Computed values

zinc blende Si0.5Ge0.5, point defect Ge(i), an ordered alloy, charge +1, spin 1/2, about Cs symmetry, nucleus: Ge with 4 Ge at 2.44 to 2.60 Å and 1 Si at 2.47 Å, part of the defect, 2.47 Å from the atom with the most spin; r2SCAN on HSE06 geometries (remark: this charge is never the stable one; the isotropic part lacks core polarization); isotropic component of the germanium-73 hyperfine tensor: -36.0 MHz; anisotropic ⁷³Ge hyperfine coupling constant b (A∥ = a + 2b): -1.41 MHz
diamond-cubic Ge [No. 227], point defect N(Ge), at the measured lattice, charge 0, spin 1/2, about C3v symmetry, nucleus: Ge with 1 N at 2.10 Å and 3 Ge at 2.50 Å, 3.44 Å from the atom with the most spin; r2SCAN on HSE06 geometries (remark: probably depends on the cell's size; sensitive to the k-mesh; rough, as it's sensitive to the k-mesh; the isotropic part lacks core polarization); isotropic component of the germanium-73 hyperfine tensor: -4.91 MHz; anisotropic ⁷³Ge hyperfine coupling constant b (A∥ = a + 2b): -2.22 MHz
rutile GeO2, V(Ge)-H(i) associate, charge -2, spin 1/2, about Cs symmetry, nucleus: Ge with 6 O at 1.76 to 1.97 Å, 1.91 Å from the atom with the most spin; r2SCAN on HSE06 geometries (remark: the isotropic part lacks core polarization); isotropic component of the germanium-73 hyperfine tensor: 10.6 MHz; anisotropic ⁷³Ge hyperfine coupling constant b (A∥ = a + 2b): 0.34 MHz